{"formula": "Cs2TiGe3O9", "sg": "P63/m", "case": "neutral Ge vacancy, 30-atom cell", "xc": "PBE", "total spin moment per cell [μ_B]": 3.999, "largest on-site spin moment [μ_B]": 0.829}
{"formula": "orthorhombic Cs3Rb3Cl3IBr2", "sg": "Cmm2", "case": "neutral Cs vacancy (V_{Cs}) (next to 2 Br, 4 Cl, 4 Cs, 2 I and 2 Rb), simulation box of 36 atoms", "xc": "RPBE", "total spin moment per cell [μ_B]": 0.989, "largest on-site spin moment [μ_B]": 0.194}
{"formula": "tetragonal barium zirconate (BaZrO3)", "sg": "I4/mcm", "case": "neutral Ba vacancy (V_{Ba}), simulation box of 30 atoms", "xc": "PBEsol", "remark": "doubtful", "total spin moment per cell [μ_B]": 1.908}
{"formula": "Li2HfO3", "sg": "C2/m", "case": "Nb substituting for Hf, 25% Nb", "xc": "LAK", "remark": "doubtful", "total spin moment per cell [μ_B]": 1, "largest on-site spin moment [μ_B]": 0.729}
{"formula": "aluminum nitride (AlN)", "case": "substitutional C on the N site (C_{N}), (0001)-oriented, in-plane biaxial strain of +0.75%, 1 of 18 sites doped", "xc": "PBE+D3", "remark": "doubtful", "total spin moment per cell [μ_B]": 1}
{"formula": "defect chalcopyrite ZnGa2S4", "sg": "I-4", "case": "neutral Zn vacancy, 35-atom cell", "xc": "LAK", "total spin moment per cell [μ_B]": 1.999, "largest on-site spin moment [μ_B]": 0.250}
{"formula": "wurtzite cadmium sulphide", "case": "neutral Cd vacancy (V_{Cd}), simulation box of 36 atoms", "xc": "optB88-vdW", "remark": "doubtful: the moment doesn't fit the electron count, so bands are partly filled on this k-mesh", "total spin moment per cell [μ_B]": 1.237, "largest on-site spin moment [μ_B]": 0.215}
{"formula": "orthorhombic MgSiAs2O8", "sg": "Amm2", "case": "neutral H interstitial (H_{i}), simulation box of 24 atoms", "xc": "optB88-vdW", "total spin moment per cell [μ_B]": 1, "largest on-site spin moment [μ_B]": 0.209}
{"formula": "orthorhombic B4NP3", "sg": "Pmm2", "case": "neutral native B interstitial (B_{i}), simulation box of 32 atoms", "xc": "PBE+D3", "remark": "doubtful", "total spin moment per cell [μ_B]": 0.981}
{"formula": "trigonal ThHf2O6", "sg": "P-31m", "case": "substitutional N on the O site (N_{O}), 2.78% N doping", "xc": "PBEsol", "total spin moment per cell [μ_B]": 1, "largest on-site spin moment [μ_B]": 0.593}
{"formula": "MgGeN2", "sg": "P3m1", "case": "Bi substituting for Ge, under -0.5% of biaxial strain in the (0001) plane (on the ordered crystal's own axes), 1 in 9", "xc": "LDA", "remark": "doubtful: the moment doesn't fit the electron count, so bands are partly filled on this k-mesh", "total spin moment per cell [μ_B]": 0.778, "largest on-site spin moment [μ_B]": 0.166}
{"formula": "orthorhombic In3P2As", "sg": "Pmm2", "case": "neutral In vacancy (V_{In}) (site 1 of 4), simulation box of 24 atoms", "xc": "PBEsol", "remark": "doubtful", "total spin moment per cell [μ_B]": 0.215, "largest on-site spin moment [μ_B]": 0.042}
{"formula": "trigonal Si6Ge5Sn", "sg": "P3m1", "case": "neutral Si vacancy (V_{Si}) (site 4 of 6), simulation box of 36 atoms", "xc": "PBEsol", "remark": "doubtful: the moment doesn't fit the electron count, so bands are partly filled on this k-mesh", "total spin moment per cell [μ_B]": 0.666, "largest on-site spin moment [μ_B]": 0.111}
{"formula": "cubic LiAg3I4", "sg": "P-43m", "case": "substitutional Cd on the Li site (Cd_{Li}), 1 of 4 replaced", "xc": "PBE", "remark": "doubtful: the moment doesn't fit the electron count, so bands are partly filled on this k-mesh", "total spin moment per cell [μ_B]": 0.750, "largest on-site spin moment [μ_B]": 0.475}
{"formula": "rhombohedral ordered In0.5Al0.5Sb", "sg": "R3m", "case": "neutral Sb vacancy (V_{Sb}) (next to 1 Al and 3 In), simulation box of 28 atoms", "xc": "r2SCAN", "remark": "doubtful", "total spin moment per cell [μ_B]": 0.250, "largest on-site spin moment [μ_B]": 0.019}
{"formula": "willemite-II silicon nitride", "case": "substitutional B on the Si site (B_{Si}), 1 of 12 replaced", "xc": "PW91", "total spin moment per cell [μ_B]": 0.998, "largest on-site spin moment [μ_B]": 0.054}
{"formula": "trigonal H2Cd2O2BrCl", "sg": "P3m1", "case": "substitutional Se on the Br site (Se_{Br}), 1 of 4 replaced", "xc": "PBEsol", "remark": "doubtful", "total spin moment per cell [μ_B]": 0.375, "largest on-site spin moment [μ_B]": 0.171}
{"formula": "trigonal ordered In0.5Ga0.5P0.5Sb0.5", "sg": "P3m1", "case": "neutral Sb vacancy (V_{Sb}) (site 1 of 3), simulation box of 36 atoms", "xc": "PBE", "remark": "doubtful", "total spin moment per cell [μ_B]": 0.296, "largest on-site spin moment [μ_B]": 0.017}
{"formula": "rhombohedral ordered In0.5Ga0.25Al0.25As", "sg": "R3m", "case": "neutral Ga antisite on the As site (Ga_{As}) (next to 1 Al and 3 In), simulation box of 32 atoms", "xc": "LDA", "total spin moment per cell [μ_B]": 0.000, "largest on-site spin moment [μ_B]": 0.000}
{"formula": "trigonal ordered WS0.5Se1.5", "sg": "P-3m1", "case": "substitutional P on the S site (P_{S}), 25% P doping", "xc": "PBE+D3(BJ)", "remark": "doubtful", "total spin moment per cell [μ_B]": 0.178, "largest on-site spin moment [μ_B]": 0.069}
{"formula": "tetragonal ordered Ga0.25Sc0.75N", "sg": "P4/mmm", "case": "substitutional Si on the N site (Si_{N}) (next to 6 Sc), 6.25% Si doping", "xc": "PBE", "remark": "doubtful", "total spin moment per cell [μ_B]": 0.125, "largest on-site spin moment [μ_B]": 0.022}
{"formula": "Ge3Si3N8", "sg": "R3", "case": "neutral Ge vacancy, 28-atom cell", "xc": "PBEsol", "total spin moment per cell [μ_B]": 4}
{"formula": "Ga2Al3P4As", "sg": "Cm", "case": "neutral Ga vacancy (site 1 of 2), 30-atom cell", "xc": "r2SCAN", "remark": "doubtful: the moment doesn't fit the electron count, so bands are partly filled on this k-mesh", "total spin moment per cell [μ_B]": 2.821, "largest on-site spin moment [μ_B]": 0.233}
{"formula": "Zr3SiO8", "sg": "P-43m", "case": "neutral Zr vacancy, 48-atom cell", "xc": "r2SCAN", "total spin moment per cell [μ_B]": 4.001, "largest on-site spin moment [μ_B]": 0.657}
{"formula": "monoclinic ordered Sn0.5Ge0.5Si2N4", "sg": "Pm", "case": "neutral N antisite on the Si site (N_{Si}) (site 4 of 4), simulation box of 28 atoms", "xc": "LDA", "total spin moment per cell [μ_B]": 1, "largest on-site spin moment [μ_B]": 0.416}
{"formula": "orthorhombic Pb3ZrTi2O9", "sg": "Pmm2", "case": "substitutional F on the O site (F_{O}) (site 2 of 6), 1 of 18 replaced", "xc": "PBEsol+U", "remark": "doubtful", "total spin moment per cell [μ_B]": 0.377, "largest on-site spin moment [μ_B]": 0.187}
{"formula": "rhombohedral ScAl5N6", "sg": "R3", "case": "neutral N vacancy (V_{N}) (site 2 of 4), simulation box of 24 atoms", "xc": "r2SCAN", "total spin moment per cell [μ_B]": 0.999, "largest on-site spin moment [μ_B]": 0.297}
{"formula": "trigonal sulfur (S)", "sg": "P3_221", "case": "substitutional I dopant (I_{S}), 1 of 27 replaced", "xc": "RPBE", "total spin moment per cell [μ_B]": 1, "largest on-site spin moment [μ_B]": 0.161}
{"formula": "SiC", "sg": "Cm", "case": "Al substituting for Si (site 6 of 6), 1 in 12", "xc": "r2SCAN", "remark": "doubtful: the moment doesn't fit the electron count, so bands are partly filled on this k-mesh", "total spin moment per cell [μ_B]": 0.554, "largest on-site spin moment [μ_B]": 0.101}
{"formula": "monoclinic Na6Cl5Br", "sg": "P2/m", "case": "neutral Na vacancy (V_{Na}) (site 3 of 4), simulation box of 24 atoms", "xc": "RPBE", "total spin moment per cell [μ_B]": 1, "largest on-site spin moment [μ_B]": 0.157}
{"formula": "ZrGeO4", "sg": "I41/a", "case": "neutral Ge vacancy, 24-atom cell", "xc": "PBE", "remark": "doubtful", "total spin moment per cell [μ_B]": 4, "largest on-site spin moment [μ_B]": 0.426}
{"formula": "rhombohedral potassium niobate", "sg": "R3m", "case": "substitutional Ir on the Nb site (Ir_{Nb}), 1 of 9 replaced", "xc": "PBEsol", "total spin moment per cell [μ_B]": 2}